First-principles data

compound & symmetry & case & method & remark & result \\
\hline
Ac₂HfN₂S₂ & I4/mmm & - & HSE06 & - & cell parameter a 4.296 Å; c lattice constant 15.12 Å; ρ 8.624 g/cm^3; average nearest-neighbor distance ⟨d_NN⟩ 2.474 Å; shortest bond length from S to its first coordination sphere 2.627 Å; largest S–ligand distance in the first coordination shell 2.627 Å \\
CrGa & Fd3̄m & - & WC & - & net spin moment 0.00 μB per atom \\
Rb2TeSeS4 & P1 & +2.4% uniaxial strain along [001], other dimensions held & HSE03+SOC & - & computed direct gap E_g,dir 1.739 eV; hole conductivity effective mass (directional harmonic mean) 1.172 m_0 \\
Co₂Ni₂AgAl₅ & P2/m & P = 4 GPa & GGA-PBEsol & - & density of states N(E) averaged over approximately E_F ± 0.2 eV 0.502 states/eV per atom \\
Ca₄Sb₂S & I4/mmm & - & r²SCAN & - & cell parameter a 5.143 Å; c lattice constant 16.37 Å; ρ 3.342 g/cm^3; average nearest-neighbor distance ⟨d_NN⟩ 2.810 Å \\
In6Al2O & Fm-3m & - & HSE06 & - & computed bandgap 0.00 eV \\
MnCu₄Cd₅ & P4/mmm & - & LDA & doubtful & spin polarisation in the vicinity of the Fermi level -21.91 % \\
RhCu2Al4 & Cmmm & -1% biaxial strain in the (001) plane & PET-OMat-S (machine-learned potential) & - & atomic volume 14.4 Å³/atom \\